intermetallic TiNbMo4 (Cmmm), (100) slab, film 8.9 angstroms in thickness by DFT-r2SCAN => specific surface energy 2.75 J m-2
ZrGa2Al3 (C2/c), (001) surface, 7.8 Å film by HSE12s (remark: doubtful: it includes the strain energy of another functional's geometry) => specific surface energy 0.80 J m-2
intermetallic Mg3Pd (P63/mmc), (11-20) slab, film 6.9 angstroms in thickness by SevenNet-0 (machine-learned potential) => specific surface energy 0.67 J m-2
La2YNi (Pnma), (001) surface, 9.4 Å film by HISS (remark: doubtful: it includes the strain energy of another functional's geometry) => specific surface energy 0.93 J m-2